Simulation summary

1. (110) thortveitite-type Cd2As2O7 surface, film thickness 16.7 Å: HSE06@PBE IP 8.55 eV